Relaxed structures from a DFT study of V at the Σ5 (210)[001] symmetric tilt grain boundary in bcc Mo

They can include metastable forms and reference structures, such as a clean host or a free molecule. Learned potentials proposed many of the starting structures, and made any amorphous part.

A periodic cell (Mo145V), relaxed in r2SCAN with the first 21 atoms held:
146
Lattice="12.6031 0 0 0 7.0453 0 0 0 26.1918" pbc="T T T"
Mo 9.452 1.679 0
Mo 4.401 1.765 0.131
Mo 6.965 1.769 0.29
Mo 2.405 4.184 1.033
Mo 5.536 4.225 1.046
Mo 8.645 4.182 1.039
Mo 11.814 4.15 1.012
Mo 0.781 6.439 1.406
Mo 10.29 6.401 1.434
Mo 7.126 6.347 1.508
Mo 3.927 6.376 1.476
Mo 11.779 6.347 24.684
Mo 2.375 6.376 24.716
Mo 5.52 6.439 24.786
Mo 8.614 6.401 24.758
Mo 0.765 4.225 25.146
Mo 3.897 4.184 25.158
Mo 7.091 4.15 25.18
Mo 10.26 4.182 25.152
Mo 11.94 1.769 25.902
Mo 1.901 1.765 26.061
Mo 11.826 1.422 2.276
Mo 2.429 1.41 2.373
Mo 8.667 1.395 2.449
Mo 5.531 1.39 2.483
Mo 0.817 3.533 3.038
Mo 10.249 3.528 3.042
Mo 3.976 3.54 3.075
Mo 7.097 3.529 3.086
Mo 2.381 5.67 3.71
Mo 5.529 5.659 3.741
Mo 8.689 5.657 3.713
Mo 11.844 5.671 3.667
Mo 0.809 0.7 4.414
Mo 10.275 0.693 4.422
Mo 3.948 0.703 4.457
Mo 7.108 0.697 4.459
Mo 11.841 2.834 5.116
Mo 2.38 2.838 5.155
Mo 5.526 2.842 5.193
Mo 8.687 2.836 5.159
Mo 0.813 4.941 5.827
Mo 10.268 4.939 5.821
Mo 3.952 4.947 5.857
Mo 7.106 4.947 5.852
Mo 8.689 0.004 6.54
Mo 11.848 0.005 6.518
Mo 2.38 0.006 6.565
Mo 5.522 0.007 6.572
Mo 10.264 2.108 7.243
Mo 0.81 2.114 7.256
Mo 3.953 2.119 7.287
Mo 7.105 2.114 7.265
Mo 8.687 4.22 7.921
Mo 11.842 4.216 7.916
Mo 2.384 4.221 7.97
Mo 5.53 4.227 7.972
Mo 10.263 6.357 8.635
Mo 0.816 6.357 8.66
Mo 3.954 6.36 8.693
Mo 7.099 6.369 8.667
Mo 2.381 1.385 9.419
Mo 5.53 1.395 9.406
Mo 8.683 1.401 9.366
Mo 11.839 1.394 9.367
Mo 0.789 3.524 10.042
Mo 7.125 3.519 10.038
Mo 10.244 3.527 10.011
Mo 3.965 3.534 10.072
Mo 8.679 5.676 10.624
Mo 11.815 5.658 10.64
Mo 5.589 5.662 10.748
Mo 2.363 5.635 10.803
V 7.077 0.684 11.599
Mo 10.254 0.705 11.598
Mo 3.96 0.617 11.689
Mo 0.84 0.657 11.651
Mo 5.568 2.848 12.062
Mo 8.679 2.824 12.056
Mo 2.359 2.899 12.074
Mo 11.796 2.861 12.054
Mo 10.139 5.273 12.807
Mo 7.575 5.311 12.968
Mo 0.031 5.374 13.079
Mo 5.084 5.264 13.243
Mo 2.518 5.279 13.365
Mo 3.922 2.818 14.137
Mo 0.812 2.872 14.124
Mo 7.055 2.872 14.129
Mo 10.241 2.893 14.107
Mo 8.674 0.61 14.518
Mo 11.765 0.646 14.518
Mo 2.323 0.697 14.581
Mo 5.521 0.676 14.576
Mo 10.233 5.626 15.369
Mo 7.027 5.645 15.472
Mo 0.792 5.653 15.533
Mo 3.924 5.661 15.572
Mo 8.637 3.518 16.136
Mo 11.81 3.52 16.131
Mo 2.361 3.521 16.171
Mo 5.48 3.513 16.168
Mo 0.765 1.394 16.8
Mo 3.926 1.393 16.832
Mo 7.073 1.383 16.805
Mo 10.214 1.378 16.761
Mo 5.506 6.349 17.548
Mo 8.645 6.35 17.513
Mo 2.346 6.355 17.545
Mo 11.784 6.357 17.511
Mo 0.768 4.215 18.247
Mo 10.218 4.216 18.21
Mo 3.928 4.211 18.282
Mo 7.075 4.214 18.252
Mo 2.348 2.106 18.94
Mo 5.502 2.105 18.948
Mo 8.643 2.111 18.922
Mo 11.79 2.112 18.91
Mo 0.764 0.003 19.63
Mo 10.21 0 19.611
Mo 3.932 0 19.665
Mo 7.075 0.002 19.66
Mo 11.791 4.944 20.331
Mo 2.348 4.942 20.356
Mo 5.504 4.935 20.374
Mo 8.645 4.938 20.351
Mo 0.764 2.836 21.009
Mo 10.214 2.835 21.009
Mo 3.924 2.832 21.059
Mo 7.072 2.833 21.065
Mo 11.791 0.696 21.727
Mo 2.353 0.694 21.753
Mo 5.502 0.695 21.783
Mo 8.637 0.695 21.757
Mo 0.77 5.654 22.456
Mo 3.927 5.662 22.498
Mo 7.072 5.671 22.518
Mo 10.217 5.658 22.461
Mo 2.328 3.533 23.128
Mo 8.663 3.532 23.139
Mo 11.809 3.528 23.102
Mo 5.493 3.527 23.16
Mo 0.766 1.387 23.711
Mo 10.237 1.397 23.737
Mo 3.873 1.406 23.825
Mo 7.084 1.423 23.912

A periodic cell (Mo145V), relaxed in r2SCAN with the first 21 atoms held:
146
Lattice="12.6031 0 0 0 7.0453 0 0 0 26.1918" pbc="T T T"
Mo 9.452 1.679 0
Mo 4.401 1.765 0.131
Mo 6.965 1.769 0.29
Mo 2.405 4.184 1.033
Mo 5.536 4.225 1.046
Mo 8.645 4.182 1.039
Mo 11.814 4.15 1.012
Mo 0.781 6.439 1.406
Mo 10.29 6.401 1.434
Mo 7.126 6.347 1.508
Mo 3.927 6.376 1.476
Mo 11.779 6.347 24.684
Mo 2.375 6.376 24.716
Mo 5.52 6.439 24.786
Mo 8.614 6.401 24.758
Mo 0.765 4.225 25.146
Mo 3.897 4.184 25.158
Mo 7.091 4.15 25.18
Mo 10.26 4.182 25.152
Mo 11.94 1.769 25.902
Mo 1.901 1.765 26.061
Mo 11.827 1.424 2.28
Mo 2.43 1.413 2.376
Mo 8.667 1.396 2.45
Mo 5.532 1.391 2.485
Mo 0.818 3.535 3.041
Mo 10.249 3.531 3.043
Mo 3.976 3.541 3.076
Mo 7.097 3.53 3.085
Mo 2.382 5.673 3.712
Mo 5.53 5.661 3.743
Mo 8.69 5.658 3.715
Mo 11.845 5.674 3.671
Mo 0.81 0.704 4.418
Mo 10.276 0.696 4.422
Mo 3.948 0.705 4.457
Mo 7.11 0.699 4.459
Mo 11.843 2.838 5.122
Mo 2.381 2.844 5.164
Mo 5.526 2.844 5.193
Mo 8.688 2.838 5.16
Mo 0.814 4.945 5.832
Mo 10.27 4.943 5.822
Mo 7.107 4.949 5.852
Mo 3.951 4.951 5.859
Mo 8.693 0.006 6.543
Mo 11.851 0.01 6.523
Mo 2.38 0.011 6.574
Mo 5.522 0.011 6.575
Mo 10.27 2.112 7.243
Mo 0.812 2.121 7.263
Mo 3.95 2.124 7.288
Mo 7.107 2.114 7.267
Mo 8.692 4.22 7.921
Mo 11.846 4.223 7.921
Mo 2.384 4.232 7.988
Mo 5.532 4.227 7.968
Mo 10.267 6.36 8.639
Mo 0.818 6.365 8.669
Mo 3.953 6.366 8.693
Mo 7.105 6.363 8.665
Mo 2.383 1.39 9.443
Mo 5.528 1.397 9.405
Mo 8.686 1.403 9.369
Mo 11.842 1.4 9.37
Mo 7.125 3.526 10.039
Mo 10.248 3.529 10.014
Mo 0.794 3.534 10.053
Mo 3.961 3.537 10.074
Mo 8.69 5.669 10.627
Mo 11.826 5.661 10.648
Mo 5.575 5.656 10.716
Mo 2.389 5.649 10.877
Mo 7.076 0.682 11.632
Mo 10.282 0.702 11.598
Mo 3.927 0.624 11.692
Mo 0.837 0.652 11.667
Mo 8.686 2.829 12.057
Mo 5.556 2.869 12.067
Mo 11.796 2.866 12.058
Mo 2.36 2.96 12.102
Mo 10.112 5.284 12.814
Mo 7.483 5.279 12.944
Mo 0.033 5.355 13.089
Mo 4.953 5.3 13.191
V 2.453 5.231 13.412
Mo 3.906 2.826 14.137
Mo 0.81 2.86 14.131
Mo 7.051 2.872 14.131
Mo 10.243 2.896 14.109
Mo 8.665 0.605 14.506
Mo 11.762 0.651 14.527
Mo 2.332 0.673 14.565
Mo 5.528 0.669 14.563
Mo 7.018 5.635 15.45
Mo 10.235 5.626 15.371
Mo 0.795 5.646 15.521
Mo 3.907 5.651 15.549
Mo 8.636 3.514 16.135
Mo 11.807 3.516 16.135
Mo 2.353 3.514 16.169
Mo 5.473 3.507 16.163
Mo 0.763 1.385 16.8
Mo 3.922 1.384 16.826
Mo 7.069 1.376 16.799
Mo 10.212 1.375 16.759
Mo 2.344 6.347 17.539
Mo 5.501 6.342 17.536
Mo 8.641 6.345 17.504
Mo 11.782 6.351 17.506
Mo 0.765 4.209 18.245
Mo 7.071 4.208 18.245
Mo 10.214 4.212 18.209
Mo 3.926 4.205 18.275
Mo 2.345 2.099 18.938
Mo 5.499 2.099 18.941
Mo 8.639 2.106 18.919
Mo 11.787 2.105 18.909
Mo 0.762 7.043 19.628
Mo 10.206 7.041 19.609
Mo 3.93 7.04 19.659
Mo 7.072 7.042 19.654
Mo 8.641 4.935 20.348
Mo 11.788 4.94 20.329
Mo 2.347 4.937 20.352
Mo 5.502 4.93 20.369
Mo 0.763 2.832 21.008
Mo 10.211 2.832 21.008
Mo 3.921 2.827 21.056
Mo 7.069 2.829 21.062
Mo 11.789 0.692 21.725
Mo 2.352 0.69 21.75
Mo 5.5 0.692 21.779
Mo 8.634 0.693 21.755
Mo 0.769 5.652 22.455
Mo 3.925 5.66 22.495
Mo 7.07 5.669 22.515
Mo 10.214 5.656 22.46
Mo 2.328 3.531 23.126
Mo 8.661 3.531 23.138
Mo 11.808 3.526 23.101
Mo 5.492 3.526 23.158
Mo 0.765 1.385 23.711
Mo 10.235 1.396 23.736
Mo 3.873 1.404 23.823
Mo 7.083 1.421 23.911

A periodic cell (Mo145V), relaxed in r2SCAN with the first 21 atoms held:
146
Lattice="12.6031 0 0 0 7.0453 0 0 0 26.1918" pbc="T T T"
Mo 9.452 1.679 0
Mo 4.401 1.765 0.131
Mo 6.965 1.769 0.29
Mo 2.405 4.184 1.033
Mo 5.536 4.225 1.046
Mo 8.645 4.182 1.039
Mo 11.814 4.15 1.012
Mo 0.781 6.439 1.406
Mo 10.29 6.401 1.434
Mo 7.126 6.347 1.508
Mo 3.927 6.376 1.476
Mo 11.779 6.347 24.684
Mo 2.375 6.376 24.716
Mo 5.52 6.439 24.786
Mo 8.614 6.401 24.758
Mo 0.765 4.225 25.146
Mo 3.897 4.184 25.158
Mo 7.091 4.15 25.18
Mo 10.26 4.182 25.152
Mo 11.94 1.769 25.902
Mo 1.901 1.765 26.061
Mo 11.819 1.418 2.277
Mo 2.426 1.408 2.373
Mo 5.527 1.386 2.485
Mo 8.66 1.392 2.452
Mo 0.813 3.526 3.035
Mo 10.242 3.523 3.042
Mo 3.972 3.535 3.075
Mo 7.091 3.525 3.089
Mo 2.376 5.664 3.708
Mo 5.524 5.654 3.747
Mo 8.68 5.651 3.721
Mo 11.835 5.664 3.667
Mo 0.8 0.692 4.413
Mo 10.264 0.685 4.423
Mo 3.942 0.694 4.456
Mo 7.1 0.691 4.466
Mo 11.828 2.825 5.115
Mo 2.372 2.829 5.153
Mo 5.518 2.833 5.2
Mo 8.674 2.828 5.166
Mo 0.801 4.93 5.825
Mo 10.253 4.93 5.825
Mo 3.943 4.938 5.858
Mo 7.095 4.938 5.862
Mo 11.831 7.039 6.517
Mo 2.369 7.041 6.558
Mo 5.512 7.042 6.59
Mo 8.673 7.039 6.552
Mo 10.25 2.095 7.243
Mo 0.795 2.098 7.253
Mo 3.939 2.106 7.283
Mo 7.092 2.102 7.281
Mo 8.671 4.207 7.936
Mo 11.826 4.203 7.909
Mo 2.367 4.208 7.96
Mo 5.516 4.211 7.987
Mo 10.245 6.342 8.642
Mo 0.796 6.341 8.658
Mo 3.939 6.345 8.698
Mo 7.083 6.348 8.685
Mo 2.363 1.375 9.405
Mo 5.51 1.377 9.434
Mo 8.666 1.382 9.382
Mo 11.819 1.38 9.361
Mo 0.765 3.505 10.031
Mo 10.244 3.51 10.015
Mo 3.932 3.515 10.066
Mo 7.105 3.513 10.055
Mo 11.798 5.648 10.643
Mo 8.69 5.646 10.662
Mo 2.311 5.632 10.761
Mo 5.544 5.628 10.81
Mo 0.818 0.665 11.634
Mo 10.233 0.671 11.618
Mo 3.945 0.6 11.693
Mo 7.052 0.652 11.662
Mo 8.695 2.844 12.057
Mo 11.79 2.829 12.052
Mo 2.338 2.878 12.066
Mo 5.531 2.89 12.082
V 10.289 5.223 12.768
Mo 0.163 5.312 13.023
Mo 7.852 5.327 13.08
Mo 2.691 5.282 13.284
Mo 5.327 5.282 13.358
Mo 3.948 2.828 14.137
Mo 0.826 2.867 14.124
Mo 7.06 2.861 14.136
Mo 10.235 2.956 14.085
Mo 8.701 0.64 14.518
Mo 11.79 0.629 14.499
Mo 2.341 0.685 14.569
Mo 5.543 0.696 14.595
Mo 10.247 5.647 15.303
Mo 0.826 5.657 15.491
Mo 7.076 5.659 15.531
Mo 3.946 5.668 15.574
Mo 8.654 3.534 16.131
Mo 11.824 3.537 16.115
Mo 2.382 3.526 16.16
Mo 5.502 3.526 16.178
Mo 10.238 1.389 16.739
Mo 0.784 1.398 16.79
Mo 3.94 1.401 16.832
Mo 7.093 1.397 16.82
Mo 2.361 6.362 17.536
Mo 8.671 6.364 17.514
Mo 11.808 6.367 17.494
Mo 5.519 6.359 17.557
Mo 0.784 4.226 18.229
Mo 10.237 4.232 18.19
Mo 3.942 4.219 18.283
Mo 7.093 4.224 18.267
Mo 2.36 2.114 18.933
Mo 8.66 2.121 18.92
Mo 11.805 2.123 18.899
Mo 5.516 2.112 18.955
Mo 0.777 0.01 19.619
Mo 10.228 0.01 19.602
Mo 3.94 0.007 19.665
Mo 7.091 0.01 19.667
Mo 11.803 4.951 20.323
Mo 2.357 4.948 20.352
Mo 5.515 4.942 20.378
Mo 8.66 4.946 20.35
Mo 0.774 2.841 21.001
Mo 10.226 2.844 21.002
Mo 3.932 2.837 21.059
Mo 7.083 2.838 21.069
Mo 11.8 0.703 21.72
Mo 2.36 0.699 21.75
Mo 5.51 0.699 21.786
Mo 8.647 0.701 21.756
Mo 0.776 5.659 22.45
Mo 3.933 5.666 22.498
Mo 7.081 5.674 22.519
Mo 10.226 5.663 22.458
Mo 2.332 3.537 23.125
Mo 8.669 3.535 23.138
Mo 11.814 3.533 23.098
Mo 5.498 3.53 23.161
Mo 0.769 1.39 23.709
Mo 10.243 1.4 23.734
Mo 3.876 1.408 23.824
Mo 7.09 1.425 23.912

A periodic cell (Mo145V), relaxed in r2SCAN with the first 21 atoms held:
146
Lattice="12.6031 0 0 0 7.0453 0 0 0 26.1918" pbc="T T T"
Mo 9.452 1.679 0
Mo 4.401 1.765 0.131
Mo 6.965 1.769 0.29
Mo 2.405 4.184 1.033
Mo 5.536 4.225 1.046
Mo 8.645 4.182 1.039
Mo 11.814 4.15 1.012
Mo 0.781 6.439 1.406
Mo 10.29 6.401 1.434
Mo 7.126 6.347 1.508
Mo 3.927 6.376 1.476
Mo 11.779 6.347 24.684
Mo 2.375 6.376 24.716
Mo 5.52 6.439 24.786
Mo 8.614 6.401 24.758
Mo 0.765 4.225 25.146
Mo 3.897 4.184 25.158
Mo 7.091 4.15 25.18
Mo 10.26 4.182 25.152
Mo 11.94 1.769 25.902
Mo 1.901 1.765 26.061
Mo 11.822 1.421 2.278
Mo 2.431 1.41 2.372
Mo 5.535 1.388 2.485
Mo 8.665 1.395 2.455
Mo 0.816 3.529 3.03
Mo 10.245 3.529 3.045
Mo 3.979 3.537 3.071
Mo 7.099 3.53 3.091
Mo 2.384 5.666 3.702
Mo 5.535 5.658 3.747
Mo 8.688 5.657 3.727
Mo 11.84 5.669 3.665
Mo 0.806 0.698 4.404
Mo 10.27 0.694 4.426
Mo 3.953 0.699 4.451
Mo 7.11 0.698 4.47
Mo 2.38 2.835 5.143
Mo 11.835 2.835 5.112
Mo 5.533 2.839 5.202
Mo 8.687 2.834 5.178
Mo 0.809 4.94 5.814
Mo 10.262 4.938 5.827
Mo 3.959 4.945 5.851
Mo 7.112 4.945 5.866
Mo 2.384 0.007 6.537
Mo 11.836 0.011 6.518
Mo 5.534 0.006 6.59
Mo 8.689 0.004 6.565
Mo 0.797 2.107 7.24
Mo 3.955 2.114 7.272
Mo 7.111 2.114 7.286
Mo 10.271 2.106 7.259
Mo 2.381 4.222 7.926
Mo 11.838 4.214 7.902
Mo 5.537 4.223 7.989
Mo 8.693 4.222 7.959
Mo 0.797 6.371 8.628
Mo 10.268 6.37 8.646
Mo 3.965 6.36 8.675
Mo 7.111 6.358 8.694
V 11.834 1.411 9.326
Mo 2.368 1.396 9.372
Mo 5.536 1.384 9.433
Mo 8.7 1.39 9.397
Mo 0.782 3.515 9.994
Mo 10.288 3.507 10.015
Mo 3.938 3.523 10.051
Mo 7.118 3.525 10.067
Mo 2.357 5.654 10.642
Mo 11.835 5.687 10.607
Mo 8.74 5.643 10.717
Mo 5.525 5.63 10.82
Mo 0.815 0.706 11.561
Mo 10.237 0.677 11.595
Mo 3.988 0.649 11.666
Mo 7.081 0.614 11.692
Mo 11.838 2.815 12.024
Mo 2.34 2.87 12.05
Mo 5.512 2.9 12.079
Mo 8.709 2.866 12.058
Mo 0.651 5.281 12.802
Mo 10.688 5.269 12.954
Mo 3.138 5.372 13.095
Mo 8.191 5.29 13.211
Mo 5.629 5.281 13.384
Mo 7.068 2.826 14.137
Mo 0.786 2.904 14.098
Mo 3.957 2.868 14.129
Mo 10.2 2.861 14.123
Mo 11.819 0.607 14.499
Mo 2.311 0.652 14.524
Mo 5.477 0.704 14.593
Mo 8.675 0.67 14.562
Mo 0.784 5.632 15.366
Mo 10.171 5.639 15.454
Mo 3.937 5.657 15.546
Mo 7.069 5.661 15.575
Mo 2.357 3.522 16.133
Mo 11.787 3.523 16.118
Mo 5.504 3.521 16.182
Mo 8.624 3.512 16.16
Mo 0.763 1.383 16.752
Mo 3.916 1.395 16.816
Mo 7.069 1.392 16.836
Mo 10.219 1.384 16.789
Mo 2.334 6.359 17.515
Mo 8.65 6.351 17.54
Mo 11.797 6.354 17.494
Mo 5.494 6.353 17.559
Mo 0.768 4.218 18.201
Mo 10.221 4.216 18.227
Mo 3.92 4.217 18.265
Mo 7.07 4.211 18.29
Mo 2.343 2.115 18.916
Mo 8.643 2.106 18.939
Mo 11.793 2.113 18.903
Mo 5.493 2.106 18.956
Mo 0.768 0.004 19.6
Mo 10.218 0.001 19.625
Mo 3.917 0.004 19.656
Mo 7.07 0.001 19.68
Mo 2.344 4.945 20.342
Mo 11.796 4.944 20.325
Mo 5.495 4.937 20.378
Mo 8.647 4.937 20.363
Mo 0.766 2.837 20.991
Mo 10.218 2.834 21.016
Mo 3.916 2.834 21.051
Mo 7.067 2.832 21.081
Mo 2.348 0.698 21.741
Mo 11.795 0.697 21.721
Mo 5.495 0.695 21.787
Mo 8.636 0.693 21.766
Mo 0.77 5.657 22.445
Mo 3.92 5.664 22.492
Mo 7.068 5.669 22.528
Mo 10.22 5.658 22.466
Mo 2.326 3.536 23.121
Mo 8.662 3.529 23.147
Mo 11.811 3.53 23.099
Mo 5.489 3.527 23.162
Mo 0.766 1.387 23.708
Mo 10.239 1.397 23.738
Mo 3.868 1.408 23.82
Mo 7.08 1.422 23.916

A slab (Mo145V, net moment 2.2 μB), relaxed in r2SCAN with the first 21 atoms held:
146
Lattice="12.6031 0 0 0 7.0453 0 0 0 38.36" pbc="T T F"
Mo 2.376 6.385 17.696
Mo 5.518 6.445 17.735
Mo 8.611 6.407 17.716
Mo 11.773 6.369 17.674
Mo 0.765 4.234 18.107
Mo 3.894 4.19 18.112
Mo 7.087 4.167 18.13
Mo 10.257 4.192 18.113
Mo 11.947 1.785 18.876
Mo 1.913 1.766 19.008
Mo 9.458 1.677 19.153
Mo 4.397 1.759 19.28
Mo 6.964 1.787 19.431
Mo 2.398 4.194 20.187
Mo 5.528 4.236 20.19
Mo 8.638 4.195 20.188
Mo 11.805 4.174 20.171
Mo 0.776 6.447 20.563
Mo 3.915 6.391 20.597
Mo 7.118 6.372 20.633
Mo 10.282 6.41 20.575
Mo 8.633 4.854 6.519
Mo 7.1 2.843 7.118
Mo 10.176 2.849 7.115
Mo 0.75 2.716 7.157
Mo 3.938 2.714 7.163
Mo 2.343 0.806 7.707
Mo 5.484 0.765 7.742
Mo 8.642 0.832 7.697
Mo 11.801 0.767 7.725
Mo 7.087 5.633 8.333
Mo 10.192 5.64 8.326
Mo 0.746 5.739 8.41
Mo 3.937 5.734 8.418
Mo 2.342 3.548 9.033
Mo 11.8 3.562 9.046
Mo 8.64 3.535 9.123
Mo 5.484 3.56 9.063
Mo 0.774 1.424 9.799
Mo 3.911 1.421 9.812
Mo 7.054 1.411 9.792
Mo 10.226 1.413 9.779
Mo 2.343 6.35 10.447
Mo 5.482 6.35 10.493
Mo 8.639 6.352 10.464
Mo 11.803 6.353 10.473
Mo 0.771 4.239 11.174
Mo 3.914 4.238 11.192
Mo 7.058 4.245 11.207
Mo 10.222 4.248 11.189
Mo 2.345 2.127 11.898
Mo 5.494 2.135 11.907
Mo 8.638 2.124 11.913
Mo 11.79 2.136 11.888
Mo 0.767 0.015 12.583
Mo 3.925 0.016 12.604
Mo 7.063 0.022 12.627
Mo 10.21 0.02 12.597
Mo 2.345 4.968 13.298
Mo 5.495 4.956 13.328
Mo 8.637 4.963 13.309
Mo 11.791 4.964 13.298
Mo 0.765 2.857 13.964
Mo 3.92 2.852 14.003
Mo 7.066 2.853 14.026
Mo 10.214 2.857 13.983
Mo 2.349 0.714 14.718
Mo 5.496 0.714 14.735
Mo 8.631 0.709 14.724
Mo 11.791 0.714 14.694
Mo 0.768 5.674 15.416
Mo 3.922 5.682 15.441
Mo 10.213 5.676 15.433
Mo 7.064 5.688 15.474
Mo 5.485 3.546 16.111
Mo 11.807 3.549 16.069
Mo 2.324 3.557 16.083
Mo 8.657 3.55 16.095
Mo 0.762 1.406 16.671
Mo 10.237 1.412 16.703
Mo 3.873 1.421 16.771
Mo 7.081 1.434 16.867
Mo 11.809 1.435 21.447
Mo 2.418 1.423 21.527
Mo 5.528 1.408 21.632
Mo 8.655 1.413 21.605
Mo 0.803 3.544 22.18
Mo 7.088 3.549 22.225
Mo 10.236 3.549 22.194
Mo 3.966 3.555 22.21
Mo 11.83 5.687 22.837
Mo 2.366 5.683 22.86
Mo 5.521 5.676 22.888
Mo 8.68 5.678 22.877
Mo 0.794 0.713 23.56
Mo 3.938 0.712 23.583
Mo 7.102 0.714 23.602
Mo 10.264 0.71 23.57
Mo 2.369 2.858 24.3
Mo 5.522 2.863 24.338
Mo 8.679 2.859 24.324
Mo 11.828 2.857 24.283
Mo 0.795 4.953 24.965
Mo 3.943 4.962 24.988
Mo 7.101 4.961 24.994
Mo 10.256 4.957 24.977
Mo 2.366 0.031 25.698
Mo 5.521 0.031 25.723
Mo 8.683 0.029 25.715
Mo 11.829 0.032 25.684
Mo 0.796 2.13 26.391
Mo 3.944 2.127 26.401
Mo 7.101 2.132 26.414
Mo 10.255 2.126 26.394
Mo 2.371 4.254 27.105
Mo 5.524 4.257 27.117
Mo 8.677 4.256 27.111
Mo 11.826 4.253 27.098
Mo 0.796 6.344 27.802
Mo 10.248 6.348 27.811
Mo 3.951 6.35 27.819
Mo 7.101 6.352 27.809
Mo 2.375 1.418 28.543
Mo 5.527 1.427 28.549
Mo 8.674 1.426 28.544
Mo 11.823 1.417 28.538
Mo 0.798 3.534 29.187
Mo 3.946 3.532 29.189
Mo 10.252 3.531 29.183
Mo 7.1 3.554 29.226
Mo 2.367 5.666 29.976
Mo 5.519 5.685 29.955
Mo 8.681 5.684 29.952
Mo 11.831 5.664 29.972
Mo 0.798 0.787 30.583
Mo 3.949 0.799 30.603
Mo 7.1 0.753 30.593
Mo 10.25 0.798 30.597
Mo 2.367 2.894 31.281
Mo 5.515 2.88 31.266
Mo 8.685 2.879 31.264
Mo 11.83 2.891 31.278
Mo 0.795 4.84 31.831
Mo 3.978 4.827 31.824
Mo 10.221 4.827 31.82
V 7.1 4.904 31.878

A slab (Mo145V), relaxed in r2SCAN with the first 21 atoms held:
146
Lattice="12.6031 0 0 0 7.0453 0 0 0 38.36" pbc="T T F"
Mo 2.376 6.385 17.696
Mo 5.518 6.445 17.735
Mo 8.611 6.407 17.716
Mo 11.773 6.369 17.674
Mo 0.765 4.234 18.107
Mo 3.894 4.19 18.112
Mo 7.087 4.167 18.13
Mo 10.257 4.192 18.113
Mo 11.947 1.785 18.876
Mo 1.913 1.766 19.008
Mo 9.458 1.677 19.153
Mo 4.397 1.759 19.28
Mo 6.964 1.787 19.431
Mo 2.398 4.194 20.187
Mo 5.528 4.236 20.19
Mo 8.638 4.195 20.188
Mo 11.805 4.174 20.171
Mo 0.776 6.447 20.563
Mo 3.915 6.391 20.597
Mo 7.118 6.372 20.633
Mo 10.282 6.41 20.575
Mo 5.481 4.863 6.501
Mo 8.651 4.861 6.498
Mo 0.768 2.693 7.139
Mo 3.972 2.865 7.114
Mo 7.067 2.87 7.061
Mo 10.162 2.868 7.11
Mo 2.329 0.793 7.703
Mo 5.486 0.787 7.722
Mo 8.65 0.786 7.717
Mo 11.809 0.794 7.7
Mo 7.067 5.639 8.32
Mo 3.933 5.657 8.335
Mo 10.203 5.659 8.331
Mo 0.767 5.75 8.421
Mo 2.341 3.553 9.049
Mo 11.796 3.554 9.044
Mo 5.494 3.531 9.121
Mo 8.642 3.53 9.116
Mo 0.767 1.428 9.795
Mo 3.904 1.417 9.778
Mo 7.067 1.398 9.782
Mo 10.232 1.417 9.772
Mo 2.331 6.35 10.46
Mo 8.656 6.35 10.498
Mo 5.479 6.35 10.503
Mo 11.806 6.35 10.456
Mo 0.767 4.24 11.177
Mo 3.912 4.248 11.19
Mo 10.224 4.249 11.18
Mo 7.067 4.251 11.216
Mo 2.347 2.129 11.891
Mo 5.497 2.129 11.915
Mo 8.637 2.128 11.91
Mo 11.792 2.128 11.886
Mo 0.77 0.018 12.575
Mo 3.926 0.021 12.604
Mo 7.066 0.027 12.629
Mo 10.208 0.02 12.59
Mo 2.347 4.964 13.306
Mo 5.496 4.954 13.329
Mo 8.637 4.955 13.322
Mo 11.793 4.964 13.296
Mo 0.768 2.857 13.96
Mo 3.921 2.855 13.999
Mo 7.067 2.85 14.027
Mo 10.214 2.857 13.978
Mo 2.351 0.713 14.714
Mo 5.496 0.711 14.736
Mo 8.633 0.708 14.725
Mo 11.792 0.713 14.699
Mo 0.769 5.675 15.411
Mo 3.923 5.681 15.441
Mo 10.214 5.675 15.427
Mo 7.065 5.685 15.47
Mo 5.486 3.545 16.111
Mo 8.659 3.547 16.102
Mo 2.324 3.555 16.085
Mo 11.808 3.551 16.071
Mo 0.764 1.406 16.666
Mo 10.239 1.411 16.7
Mo 3.874 1.421 16.77
Mo 7.082 1.432 16.865
Mo 11.807 1.435 21.443
Mo 2.418 1.422 21.523
Mo 5.529 1.41 21.632
Mo 8.655 1.415 21.605
Mo 0.802 3.543 22.18
Mo 3.967 3.558 22.214
Mo 7.088 3.55 22.226
Mo 10.235 3.553 22.197
Mo 11.829 5.687 22.835
Mo 2.368 5.682 22.859
Mo 5.521 5.677 22.886
Mo 8.68 5.679 22.875
Mo 0.795 0.711 23.564
Mo 3.939 0.712 23.581
Mo 7.102 0.716 23.605
Mo 10.263 0.71 23.568
Mo 2.369 2.856 24.297
Mo 5.522 2.864 24.34
Mo 8.68 2.86 24.325
Mo 11.829 2.854 24.279
Mo 0.795 4.947 24.961
Mo 3.94 4.965 24.996
Mo 7.101 4.964 24.992
Mo 10.26 4.96 24.985
Mo 2.364 0.028 25.692
Mo 5.521 0.027 25.721
Mo 8.684 0.026 25.713
Mo 11.833 0.028 25.678
Mo 0.797 2.139 26.392
Mo 3.94 2.126 26.398
Mo 7.102 2.136 26.417
Mo 10.259 2.126 26.392
Mo 11.839 4.25 27.1
Mo 2.36 4.251 27.108
Mo 5.529 4.255 27.121
Mo 8.674 4.254 27.115
Mo 0.797 6.346 27.77
Mo 3.954 6.359 27.826
Mo 7.101 6.351 27.82
Mo 10.246 6.357 27.818
Mo 2.366 1.421 28.527
Mo 5.534 1.427 28.533
Mo 8.669 1.426 28.528
Mo 11.833 1.42 28.522
V 0.799 3.531 29.167
Mo 3.94 3.532 29.184
Mo 10.261 3.531 29.178
Mo 7.101 3.575 29.243
Mo 2.369 5.646 29.948
Mo 11.832 5.644 29.944
Mo 8.679 5.702 29.948
Mo 5.523 5.703 29.952
Mo 0.799 0.784 30.557
Mo 3.96 0.81 30.603
Mo 7.101 0.773 30.569
Mo 10.241 0.809 30.597
Mo 2.34 2.885 31.225
Mo 5.469 2.884 31.182
Mo 8.735 2.883 31.18
Mo 11.862 2.883 31.221
Mo 0.797 4.784 31.808
Mo 3.906 4.896 31.787
Mo 10.296 4.896 31.782
